Computed values

When ordered SnS0.75Se1.25 (Cm) (Cm-type order, 50% pairs of dissimilar atoms) is calculated with PBE+D3(BJ), the density is 5.458 g/cm³, the mean distance to the nearest neighbour is 2.651 Å, the lattice constant a is 24.65 Å, the lattice constant b is 3.779 Å, the lattice constant c is 6.531 Å and the β of the conventional cell is 105.0 °.
We ran HSE06@PBE on GeCP2H5I3 (Amm2) (lattice parameters set to SnCP2H5I3 values) and found that its calculated smallest direct gap is 2.007 eV.